Simulation summary

Q: What does GGA-PBEsol give for a single W atom adsorbed on the Au(111) surface at a biaxial tensile strain of 3% (remark: the same calculation in r2SCAN+rVV10 missed its lab check on metal adatoms; the adatom is metastable, as it's lower once it enters or rearranges the surface)?
A: The adsorption energy from the free atom (negative if bound) is -4.117 eV.

Q: What does r²SCAN give for Zr substitution for Hf at the (101) twin boundary in m-HfO2 (replacing Hf 3.5 Å from the boundary plane, charge state of 0, 0.82 nm² of boundary per solute) (remark: not checked against measurements)?
A: The segregation energy from a substitutional site in bulk HfO2 (negative if bound) is -0.02 eV.

Q: What does GGA-PBEsol give for a random distribution of Re on the Ti sublattice of orthorhombic titanium disilicide (Fddd) (11.9 defects per 100 lattice sites, i.e. 36% of the Ti sublattice)?
A: The typical distance from Re to the nearest Re is 3.17 Å, the typical distance from Re to the nearest Ti is 3.15 Å, the typical distance from Re to the nearest Si is 2.52 Å, the typical distance from Ti to the nearest Ti is 3.13 Å, the typical distance from Ti to the nearest Si is 2.52 Å and the typical distance from Si to the nearest Si is 2.48 Å.

Q: What does HSE give for the complex formed by a vanadium atom occupying a Si lattice site and H at an interstitial site in 4H-silicon carbide (4H polytype, charge 0, spin 1, on the quasi-cubic site of Si, about Cs symmetry, nucleus: C with 3 Si at 1.84 to 1.85 Å and 1 V at 2.00 Å, 2.0 Å from the atom with the most spin)?
A: The principal ¹³C hyperfine value (smallest in size) is -8.19 MHz, the principal ¹³C hyperfine value (middle in size) is -11.5 MHz, the principal ¹³C hyperfine value (largest in size) is -13.1 MHz and the core-polarization part of the isotropic ¹³C hyperfine coupling is 1.15 MHz.

Q: What does HSE06 on r2SCAN geometries give for an O atom (bonded to 1 Ga and 2 Zn; to 1 In and 2 Zn without the defect; 2.90 Å from the defect) at an O vacancy holding two H (charge 0; as two H on metals; the missing O was bonded to 1 In, 1 Ga and 1 Zn; nearest metals Ga at 1.7 Å, Zn at 2.0 Å, In at 2.6 Å, Zn at 3.0 Å and In at 3.6 Å) in amorphous InGaZnO4 of low density (5.24 g/cm³) (remark: such values missed their lab check; a learned potential made the glass; includes a lasting rearrangement of the glass)?
A: The quadrupole coupling C_Q of ¹⁷O is 4.17 MHz.

Task: estimate the RPBE on r2SCAN geometries result for an extra Ti atom in amorphous Zr41Si11N48 (relaxed from the largest voids, mean over sites) (remark: the same calculation in r2SCAN missed its lab check; a learned potential made the glass; the electronic state varies in some hops; an estimate, as the glass settled further at some sites; single hops understate the barrier to diffusion).
Answer: solution energy at the easiest hop's saddle (against bulk Ti) 0.69 eV

Task: estimate the rev-vdW-DF2 result for the reaction Rh(CH2CHCHCH2)(Cp)* + O* → Rh(CH2CHCHCH2)* + cyclo[CH(O)CHCHCHCH]* on Rh(111) precovered with 10.2 O per nm² (lateral cell area: 1.57 nm²) (remark: this method missed its lab check on clean surfaces' barriers; an adsorbate's ring lies on the surface, and has nearly left its metal; the barrier may be too high, as the path starts above the reactants' lowest state; the barrier may be too low, as DFT didn't follow the whole path; DFT didn't follow the whole path).
Answer: activation barrier from the separately adsorbed reactants 1.81 eV

Q: What does LAK on r2SCAN geometries give for an O atom (bonded to 3 Ga; 3.31 Å from the defect) at interstitial H (charge -1; as a hydroxyl; nearest metals Ga at 2.3 Å, Ga at 2.3 Å, Ga at 2.4 Å, Ga at 2.5 Å and Ga at 2.9 Å) in amorphous Ga2O3 (remark: such values missed their lab check; a learned potential made the glass; metals trap two of the electrons; includes a lasting rearrangement of the glass)?
A: The quadrupole coupling C_Q of ¹⁷O is 4.13 MHz.

Task: estimate the r2SCAN+rVV10 result for the etch step *SbH + HBr(g) → Br (on 1 Ga) + *SbH-H (HBr splitting its H-Br bond; once the site has reacted with 1 HBr) on bare (110) surface of GaSb (1.58 nm² slab model) (remark: its k-points omit Γ, so the gap may be too wide).
Answer: highest occupied level of the slab (before the step, relative to vacuum) -5.32 eV and lowest unoccupied level of the slab (before the step, relative to vacuum) -4.00 eV

Q: What does r2SCAN ΔSCF on r2SCAN+rVV10 geometries give for an F atom (bonded to 3 La of the surface) of reacted ClF3 (split into ClF2 (on La) and F (on La)) on hydroxylated hexagonal La2O3(0001) surface at a coverage of 10.0 OH nm⁻² (θ = 0.83 nm⁻²) (remark: its lab check passed, but had no case like this; one of several forms of this termination; the surface is metastable, as it has a lower form; other products may be lower; a little less sure, as it converged slowly)?
A: The core-level F 1s binding energy (from the vacuum level of the adsorbate-free surface, calibrated to one measured line) is 687.49 eV.

Q: What does rev-vdW-DF2 give for the reaction SiCl3OC(CH3)(CHC(CH3)(O))* → SiCl2OC(CH3)(CHC(CH3)(O))* + Cl* on Ni/Si-terminated NiSi(010) (axes b < a < c)?
A: The Si-Cl distance in the transition state (breaking bond) is 2.15 Å, the magnitude of the transition state's imaginary frequency (rigid slab) is 124 cm-1, the net Bader charge on the adsorbate in the transition state is -1.57 e and the zero-point correction to the forward barrier is -0.01 eV.

Task: estimate the LAK on r2SCAN geometries result for a Zn atom (neighbours O at 2.00, 2.04 and 2.10 Å; H at 1.64 Å; nearest metal Zn at 2.62 Å; 1.64 Å from the defect) at interstitial H (charge -1; as H on metal; nearest metals Zn at 1.6 Å, Zn at 1.7 Å, Zn at 2.9 Å, Zn at 3.1 Å and Zn at 3.2 Å) in amorphous In-Ga-Zn oxide (In:Ga:Zn = 1:3:6) (remark: such values missed their lab check; a learned potential made the glass; usually not the lowest form at this charge; includes a lasting rearrangement of the glass).
Answer: quadrupole coupling C_Q of ⁶⁷Zn -25.9 MHz and field-gradient asymmetry η 0.75

Q: What does ωB97M-V//ωB97X-D3(BJ) give for the gas-phase protolysis NbH3Cp2 + N2H4 → NbH3(NH2NH)Cp + CpH?
A: The Eckart tunneling factor at the highest transition state (100 °C) is 2.3, the Eckart tunneling factor at the highest transition state (200 °C) is 1.7, the Eckart tunneling factor at the highest transition state (300 °C) is 1.4 and the Eckart tunneling factor at the highest transition state (400 °C) is 1.3.

Task: estimate the HSE result for the complex formed by a Be atom occupying a Ga lattice site and a Be atom occupying a Ga lattice site in wurtzite gallium nitride (charge -1, spin 1/2, about Cs symmetry, nucleus: Ga with 4 N at 1.95 Å, 5.13 Å from the atom with the most spin) (remark: the isotropic part lacks core polarization).
Answer: isotropic ⁶⁹Ga hyperfine coupling a 2.55 MHz and axial ⁶⁹Ga hyperfine coupling b (A∥ = a + 2b) 1.27 MHz

Q: What does LDA give for a parallel bilayer of CdI2-type PbBr2 midway between AbC AbC and AbC BcA stacking (sites lettered from the bottom, anions in capitals) (remark: not checked against measurements)?
A: The energy relative to AbC AbC stacking is 22.08 meV per unit cell and the interlayer spacing between the facing atomic planes is 2.980 Å.

Q: What does r2SCAN+rVV10//rev-vdW-DF2 give for the reaction MoOCl4* → MoCl4* + O* on Mo(110) precovered with 10.7 CO per nm² (1.12 nm² cell) (remark: the same calculation in rev-vdW-DF2 missed its lab check on clean surfaces' barriers; it may split as it lands; a ligand has nearly left the adsorbed molecule; the layer rearranges into a higher form than its reference, and a lower one may exist; only an estimate, as no saddle converged; the top lies below the separated reactants or products)?
A: The reverse activation barrier from the separately adsorbed products is 1.47 eV.